DFT results

UMn<sub>3</sub>Na<sub>3</sub>Se<sub>8</sub> (R-3m, rhombohedral)
functional: r²SCAN
formation energy: -1.13 eV atom⁻¹

Zn<sub>2</sub>RuCa<sub>2</sub> (Immm, orthorhombic)
functional: r²SCAN
formation energy: -0.14 eV atom⁻¹

KYSnSe4 (P2_1, No. 4)
functional: r2SCAN+rVV10
formation energy: -1.31 eV atom⁻¹

Cd<sub>2</sub>PoSe (P-4m2, tetragonal)
functional: r2SCAN+rVV10
formation energy: -0.48 eV atom⁻¹